Formula	Case	Functional	Adhesion energy between the two layers [J m⁻²]
NiO2	sheet, two layers, turned 180°, O over O	PET-OMAD-S+D3(BJ) (machine-learned potential)	0.326
Sb2SSe2	ultrathin sheet, 2L, θ = 180°, Se atop S	PET-OMAD-S+D3(BJ) (machine-learned potential)	0.610
Po3Bi2	ultrathin sheet, bilayer, 180° twist, Po on top of Po	r2SCAN+D3(BJ)	0.224
PbAt2	ultrathin sheet, 2L, θ = 180°, At atop Pb	r2SCAN+rVV10+SOC	0.220